First-principles data

We ran r2SCAN on MoNbS4 in P-6m2, no. 187 and found that its density of states within about 0.4 eV of the Fermi energy is 0.352 states/eV per atom. We ran PBEsol on pyrite-type NiAs2 and found that its density of states within about 0.4 eV of the Fermi energy is 0.269 states/eV per atom, its Hill shear modulus is 65.43 GPa, its E_VRH is 168.9 GPa, its elastic stiffness c11 is 276.9 GPa, its elastic stiffness c12 is 63.25 GPa and its elastic stiffness c44 is 46.61 GPa. We ran revPBE+D3(BJ) on CuPt-ordered Ga2AsSb and found that its density of states within about 0.4 eV of the Fermi energy is 0.044 states/eV per atom. When Bi8Rb3K in P-4m2, no. 115 is calculated with PBE, the density of states within about 0.4 eV of the Fermi energy is 0.563 states/eV per atom and the energy of mixing ΔE_mix (reference states: KBi2 and RbBi2, both in space group Fd-3m) is -0.137 meV per atom. When a neutral Ag vacancy in AgY in Pm-3m (32-atom cell) is calculated with revTPSS, the density of states within about 0.4 eV of the Fermi energy is 0.901 states/eV per atom. We ran PBE on GeSb2Se4 in R-3m and found that its density of states within about 0.4 eV of the Fermi energy is 0.406 states/eV per atom. When a neutral tin-on-germanium antisite in zincblende SnGe (32-atom cell) is calculated with revPBE, the density of states within about 0.4 eV of the Fermi energy is 0.081 states/eV per atom. When FeTe in Cmme (under -2.4% of biaxial strain in the (001) plane) is calculated with LDA, the density of states within about 0.4 eV of the Fermi energy is 0.878 states/eV per atom and the maximum atom-resolved spin moment is 1.617 μB. When unstrained FeTe (P4/nmm) is measured, the ordered moment is 2 μB (for Fe, approximate, slightly off-stoichiometric). When HfZr2CN2 in P3m1 is calculated with r2SCAN, the density of states within about 0.4 eV of the Fermi energy is 0.284 states/eV per atom. We ran PBEsol on Hf2Ti2CN3 in R3m and found that its density of states within about 0.4 eV of the Fermi energy is 0.337 states/eV per atom. We ran r2SCAN on carbon on a lattice site in Ni (1 in 27) and found that its density of states within about 0.4 eV of the Fermi energy is 1.132 states/eV per atom, its spin polarization near the Fermi level is -68.79 %, its total spin magnetic moment of the cell is 16.32 μB and its maximum atom-resolved spin moment is 0.809 μB. We ran WC on a neutral gallium interstitial in Bi3GaSc2 in P-6m2, no. 187 (24-atom cell) and found that its density of states within about 0.4 eV of the Fermi energy is 0.568 states/eV per atom. When substitutional iron on the rhodium site in RhZr2 in I4/mcm, no. 140 (1 in 8) is calculated with LDA, the density of states within about 0.4 eV of the Fermi energy is 1.228 states/eV per atom. When substitutional manganese on the rhenium site in ReTa in Cmmm, no. 65 (1 in 16) is calculated with r2SCAN, the density of states within about 0.4 eV of the Fermi energy is 0.507 states/eV per atom, the spin polarization near the Fermi level is 5.87 %, the total spin magnetic moment of the cell is 2.831 μB and the maximum atom-resolved spin moment is 3.227 μB. We ran r2SCAN+D3(BJ) on substitutional sulfur on the selenium site (next to 1 Mo and 2 Nb) in MoNbSe4 in Pmma, no. 51 (1 in 16) (remark: doubtful: the cells may differ in a second way, such as a distortion that only some of them made, so their differences needn't come from the stated change) and found that its density of states within about 0.4 eV of the Fermi energy is 0.409 states/eV per atom. When SrBa in Pm-3m, no. 221 is calculated with PBE, the density of states within about 0.4 eV of the Fermi energy is 1.521 states/eV per atom, the Hill shear modulus is 5.50 GPa, the E_VRH is 13.95 GPa, the mixing enthalpy (reference states: Sr and Ba, both in space group Im-3m) is 2.591 meV per atom and the VRH Poisson's ratio is 0.267.